Simulation summary

Formula  Case  Functional  Remark  Result
amorphous HfO2 with 6.7 OH per nm²  reaction O-H* + Hf(OiPr)4 → O-Hf(OiPr)3* + iPrOH (Hf(OiPr)4 = tetraisopropoxohafnium) at a full inhibitor layer of (dimethylamino)trimethylsilane (bound by SiMe3(NMe2) + H* → SiC3H9* + C2H7N; 2.5 per nm²), less one molecule per cell,, 1.19 nm² cell, gas at 10 Pa  transition-state theory on r²SCAN+rVV10  not checked against measurements; one patch of a glass that a learned potential made; with estimated vibrations  log10 of the net turnover frequency in s⁻¹ at 150 °C, neglecting competing reactions 4.1; log10 of the net turnover frequency in s⁻¹ at 250 °C, neglecting competing reactions 3.9; log10 of the net turnover frequency in s⁻¹ at 350 °C, neglecting competing reactions 2.8
amorphous Al2O3 with 7.2 OH per nm²  reaction C10H23Si* + H2 → C10H24Si + H* at a full inhibitor layer of (dimethylamino)dimethyl(octyl)silane (bound by SiMe2(nOct)(NMe2) + H* → SiC10H23* + C2H7N; 2.7 per nm²), 1.11 nm² cell, gas at 10 Pa  transition-state theory on rev-vdW-DF2//r²SCAN+rVV10  r2SCAN+rVV10 missed its lab check on layers' densities and losses; a lower path may exist; crowded by its periodic images; includes a surface proton's move; one patch of a glass that a learned potential made; other bonds change too; the loss may only thin the layer; the slab has a lower form; with estimated vibrations  log10 of the net turnover frequency in s⁻¹ at 150 °C, neglecting competing reactions -24.5; log10 of the net turnover frequency in s⁻¹ at 250 °C, neglecting competing reactions -19.4; log10 of the net turnover frequency in s⁻¹ at 350 °C, neglecting competing reactions -15.9; log10 of the net turnover frequency in s⁻¹ at 450 °C, neglecting competing reactions -13.4